DFT results

| compound | space group | system | theory | remark | result |
|---|---|---|---|---|---|
| Sr₂AsH | P4/mmm | -3% biaxial strain parallel to (001), zero out-of-plane strain | DFT-LDA | - | energy relative to the unstrained cell 17.78 meV/atom; mean in-plane stress, positive in tension -4.059 GPa |
| RbF | P6₃/mmc | - | MS2 | doubtful | lowest optical phonon at the zone centre (negative if imaginary) -99.30 cm⁻¹ |